Simulation summary

* half-Heusler ZrIrSb: r2SCAN compression modulus 163 GPa
* ZnGa$_{2}$STe$_{3}$ in P1, #1: PBEsol compression modulus 37 GPa
* Pb$_{3}$HgTe$_{4}$ in C2/m, #12: PET-OMAD-S (machine-learned potential) compression modulus 43 GPa
* SrTl$_{2}$P$_{2}$ in P6$_{3}$/mmc, #194: PBEsol compression modulus 48 GPa
* Nb$_{3}$Ru in P4/mmm, #123: PBEsol compression modulus 222 GPa
* HfTi$_{2}$NbN$_{4}$ in P3m1, #156: PBEsol compression modulus 296 GPa
* RbNaS in P-6m2: PBEsol compression modulus 21 GPa
* BaMgAg in P4/nmm, #129: PBEsol compression modulus 25 GPa
* Sc3Ni2Hg in P4/mmm: r2SCAN compression modulus 104 GPa
* ZnSnSbBi in R3m, #160: PBEsol compression modulus 42 GPa
* HfMoGaC in P$\bar{3}$m1, #164: PBEsol compression modulus 177 GPa
* Pt$_{2}$Mg$_{3}$In in Pn$\bar{3}$m, #224: PET-OMat-S (machine-learned potential) compression modulus 76 GPa
* BaCu$_{2}$Al$_{3}$ in P6/mmm, #191: PET-OMAD-S (machine-learned potential) compression modulus 72 GPa
* Hf2TiC3 in I4/mmm: PET-OMAD-S (machine-learned potential) compression modulus 231 GPa
* BaZn$_{4}$Si$_{3}$ in P4/mmm, #123: PET-OMat-S (machine-learned potential) compression modulus 64 GPa
* PbIrF$_{6}$ in R$\bar{3}$, #148: PBEsol compression modulus 12 GPa